Computed values

AuSe2Sn3 (P-3m1, no. 164), (01-12) facet by r2SCAN+rVV10 -> specific surface energy 0.45 J/m^2
Mo4Nb3Ti2 (I4/mmm, no. 139) by r2SCAN meta-GGA -> D_calc 8.52 g/cm³, decomposition energy ΔEd (compound minus competing phases) 48 meV/atom, cohesive energy of the solid 5.76 eV atom⁻¹, total density of states (TDOS) at EF 1.22 per eV per atom
CuInSTe (I212121, no. 24), (101) facet by r2SCAN+rVV10 (remark: from the mean of two faces 0.4 eV apart; about 0.3 eV less on a face of like energy) -> semi-local DFT electron affinity (EA) 4.69 eV, IE (semilocal DFT) 5.10 eV
CrTi5 (Cmmm, no. 65) by r2SCAN meta-GGA -> formation energy per atom 0.06 eV atom⁻¹
Bi2O6Tl (P-31m, no. 162) by r2SCAN meta-GGA -> formation energy per atom -0.83 eV atom⁻¹
As7Ge4InRb2 (Cm, no. 8) by r2SCAN meta-GGA -> cell volume per atom 28.6 Å3/atom
Hf7N16Sr8V (C2/m, no. 12) by GGA-PBEsol -> D_calc 8.45 g/cm³, decomposition energy ΔEd (compound minus competing phases) 83 meV/atom, total density of states (TDOS) at EF 0.14 per eV per atom
C2Zr3 (Fddd, no. 70), (100) facet by r2SCAN meta-GGA -> specific surface energy 1.89 J/m^2
KCaNb2O6 (Cmmm), (110) surface by r2SCAN+rVV10 -> specific surface energy 1.28 J/m^2
Ag2CdSSnTe3 (Cm, no. 8), (010) facet by r2SCAN meta-GGA -> r2SCAN-calculated energy of nondissociative adsorption of CH4 -0.15 eV
AsCa2NZn (P21/m, no. 11) by the study of doping limits (r2SCAN, against HSE06's band edges) -> depth of the n-type pinning level below the bottom of the conduction band 0.09 eV, p-type pinning energy relative to the VBM -0.58 eV
Gd3Hg5 (Cmcm, no. 63) by r2SCAN meta-GGA -> formation energy per atom -0.51 eV atom⁻¹